Computed values

Nb$_{4}$N$_{3}$ (I4/mmm, no. 139), vanadium at the Nb position, most favorable crystallographically distinct site by optB86b-vdW on r²SCAN geometries (remark: not checked against measurements) => dissolution energy of V with elemental bulk V and Nb as reference states 0.28 eV